Simulation summary

r2SCAN meta-GGA gives Al4Co5Si (space group P4/mmm, tetragonal) a spectral bandwidth of optical hyperbolicity of 0.00 eV, a chroma of 4, a L* of 72, an a* (+ red, − green) of 0.00, a CIELAB b* of 4 and a plasma energy (minimum over polarisation directions) of 3.90 eV.